Simulation summary

- Hg2SeS in I-42d: DFT (r2SCAN) formation energy -0.2 eV/atom
- SeO2 in No. 19: r2SCAN+rVV10 formation energy -0.7 eV/atom; vs expt.: SeO2 (P42/mbc): formation enthalpy -225.4 kJ/mol (298 K)
- MgZrN2 in I41/amd: DFT (r2SCAN) formation energy -1.6 eV/atom
- As2Te3 in Pnma: HSE06+D3 formation energy 0.1 eV/atom; vs expt.: As2Te3 (monoclinic, C2/m): formation enthalpy -37.7 kJ/mol (298.15 K)